{"formula": "amorphous multicomponent oxide with In, Ga and Zn cations in a mole ratio of 1:3:2", "case": "O atom (neighbours Ga at 1.93 Å (which has 3 O), Ga at 1.97 Å (4 O), Zn at 2.10 Å (5 O), In at 2.27 Å (5 O); 2.87 Å from the defect) at an O vacancy (charge 0; the missing O was bonded to 2 Ga and 1 Zn; nearest metals Ga at 1.5 Å, Ga at 1.5 Å, Zn at 2.0 Å, Ga at 2.9 Å and Zn at 3.5 Å), 1 eV line broadening, absolute energy scale set by the measured peak of ZnO", "xc": "r2SCAN with half a core hole", "remark": "such values missed their lab check; a learned potential made the glass", "O K-edge absorption threshold (taken at a cross-section of 0.25 Mb) [eV]": 531.92, "normalized first moment of the O K-edge XAS spectrum over 528–548 eV [eV]": 538.61, "energy of the 1st of 3 peaks in the oxygen K-edge X-ray absorption spectrum [eV]": 534.4, "energy position of oxygen K-edge XANES peak 2 of 3 [eV]": 536.9, "hν at O K-edge XAS peak 3 of 3 [eV]": 538.7}